- hexagonal La2O3 [P-3m1], Co on La's site, charge -1, spin 3/2, about C3v symmetry, nucleus: La with 7 O at 2.37 to 2.84 Å, 3.92 Å from the atom with the most spin, mean of 6 alike: HSE (remark: hardly checked against measurements for such a metal; the isotropic part lacks core polarization) smallest-magnitude principal value of the HFC tensor A(¹³⁹La) 1.72 MHz, principal ¹³⁹La hyperfine coupling of second-largest magnitude 2.06 MHz, largest-magnitude principal value of the ¹³⁹La hyperfine tensor 2.82 MHz